Computed values

ScBi2AsSe4Te2 in Cm
functional: DFT (LDA)
remark: doubtful
direction-averaged hole mass m_h (harmonic mean): 0.439 m_e

CdSrNa2Cl6 in No. 225
functional: DFT-PBEsol
remark: doubtful
direction-averaged hole mass m_h (harmonic mean): 0.901 m_e

GaInSSe in No. 160
functional: MGGAC
direction-averaged hole mass m_h (harmonic mean): 0.443 m_e

InAlN2 in P3m1
functional: rSCAN
direction-averaged hole mass m_h (harmonic mean): 0.503 m_e

YHCl2 in No. 194
functional: rVV10
direction-averaged hole mass m_h (harmonic mean): 1.524 m_e
shear modulus (VRH average): 19.76 GPa
VRH-averaged elastic modulus E: 49.43 GPa
C11: 110.9 GPa
C12: 29.56 GPa

Ga2AlInAs2Sb2 in No. 6
functional: DFT-HSE06
direction-averaged hole mass m_h (harmonic mean): 0.142 m_e
formation energy referenced to the Pm phases of InGa3As2Sb2 and InAl3As2Sb2: 1.382 meV/atom

SrMnF6 in R-3m
functional: DFT-PBEsol
remark: doubtful
direction-averaged hole mass m_h (harmonic mean): 5.119 m_e

Mg2La4SrBaO10 in No. 97
functional: DFT-r2SCAN
remark: doubtful
direction-averaged hole mass m_h (harmonic mean): 1.084 m_e

ScInNb2O8 in P2
functional: mBJ
remark: doubtful
direction-averaged hole mass m_h (harmonic mean): 2.886 m_e

PtBa2H4 in No. 139
functional: DFT-PBEsol
direction-averaged hole mass m_h (harmonic mean): 0.704 m_e
shear modulus (VRH average): 14.91 GPa
VRH-averaged elastic modulus E: 39.72 GPa
C11: 75.86 GPa
C12: 25.65 GPa

Ba2HFBr2 in No. 115
functional: vdW-DF2
direction-averaged hole mass m_h (harmonic mean): 1.768 m_e
shear modulus (VRH average): 16.87 GPa
VRH-averaged elastic modulus E: 43.57 GPa
C11: 59.69 GPa
C12: 21.75 GPa

GaAl3S3Se3 in No. 146
functional: DFT-PBEsol
remark: doubtful
direction-averaged hole mass m_h (harmonic mean): 1.076 m_e

Ca2Ba2P2O in No. 139
functional: WC
direction-averaged hole mass m_h (harmonic mean): 0.243 m_e

NaScF4 in No. 123
functional: WC
remark: doubtful
direction-averaged hole mass m_h (harmonic mean): 2.182 m_e

BaHN in No. 62
functional: DFT-r2SCAN
remark: doubtful
direction-averaged hole mass m_h (harmonic mean): 0.822 m_e

GaAl3S2Se4 in No. 8
functional: DFT-r2SCAN
direction-averaged hole mass m_h (harmonic mean): 0.507 m_e
maximum phonon frequency at Γ (simulation cell): 493.6 1/cm
formation energy referenced to the I41md phases of Ga2SSe2 and Al2SSe2: 1.710 meV/atom